First-principles data

hybrid DFT (HSE06) predicts that an adatom of Cl on free-standing monolayer h-BN (remark: the conduction band edge is a weakly bound state; such values missed their lab check) has a transition level below conduction band (+1/0) of 5.93 eV and a transition level below conduction band (0/-1) of 3.46 eV.
hybrid DFT (HSE06) gives amorphous indium gallium oxide (1:2 In:Ga) with one O replaced by N (at an O site originally bonded to Ga at 1.82 Å, In at 2.10 Å, In at 2.21 Å) (remark: a learned potential made the glass; not checked against measurements, and a related check on crystals missed; a single hole may be bound too weakly; one site in one model) a transition level below conduction band (+1/0) of 1.54 eV, a transition level below conduction band (0/-1) of 0.87 eV, a transition level above valence band (+1/0) of 1.26 eV and a transition level above valence band (0/-1) of 1.93 eV.
DFT (r2SCAN) predicts that N on O's site in amorphous InGaZnO4 (at an O site originally bonded to Ga at 1.89 Å, Zn at 2.07 Å, In at 2.13 Å, Zn at 2.15 Å) (remark: a learned potential made the glass; not checked against measurements, and a related check on crystals missed; a single hole may be bound too weakly; one site in one model) has a transition level below conduction band (+1/0) of 0.66 eV, a transition level below conduction band (0/-1) of 0.31 eV, a transition level above valence band (+1/0) of 0.72 eV and a transition level above valence band (0/-1) of 1.07 eV.
DFT (r2SCAN) predicts that hydrogen interstitial defect in a-In-Zn-O, In/Zn = 1/1 (162-atom sample no. 7) (remark: a learned potential made the glass; not checked against measurements; the RPA puts such levels lower in energy) has a transition level below conduction band (+1/-1, between each charge's most stable site, counting only the hydride at -1) of -1.27 eV.
hybrid DFT (HSE06) gives interstitial O in amorphous In-Ga-Zn oxide (In:Ga:Zn = 3:2:1) (at a site where it rests at charge 0 as a peroxide ion, with O bonded to In at 2.15 Å, Zn at 2.17 Å, In at 2.55 Å, and O bonded to Ga at 1.88 Å, Zn at 2.19 Å) (remark: a learned potential made the glass; not checked against measurements, and a related check on crystals missed; the RPA puts such levels lower in energy; one site in one model) a transition level below conduction band (0/-2) of 0.81 eV.
HSE06 (relaxed in HSE06) gives (O2)_i in a-GaZnO (Ga:Zn = 1:5) (at a site beside a void where it rests at charge 0 as a triplet O2 molecule, with O bonded to Zn at 2.40 Å, and O bonded to no metal) (remark: a learned potential made the glass; not checked against measurements, and a related check on crystals missed; one site in one model) a transition level below conduction band (0/-2) of 0.95 eV, a transition level below conduction band (0/-1) of 1.15 eV and a transition level below conduction band (-1/-2) of 0.75 eV.
hybrid DFT (HSE06) gives interstitial O in amorphous In-Ga-Zn oxide (In:Ga:Zn = 2:1:1) (at a site where it rests at charge 0 as a peroxide ion, with O bonded to Ga at 2.01 Å, In at 2.18 Å, and O bonded to In at 2.20 Å, In at 2.21 Å, In at 2.60 Å) (remark: a learned potential made the glass; not checked against measurements, and a related check on crystals missed; the RPA puts such levels lower in energy; one site in one model) a transition level below conduction band (0/-2) of 0.61 eV.
DD-PBE0 predicts that interstitial H in amorphous In-Ga-Zn oxide (In:Ga:Zn = 1:3:2) (168-atom sample no. 3) (remark: a learned potential made the glass; not checked against measurements) has a transition level below conduction band (+1/-1, between each charge's most stable site, counting only the hydride at -1) of -0.38 eV and a transition level below conduction band (+1/-1, between each charge's most stable site) of -0.07 eV.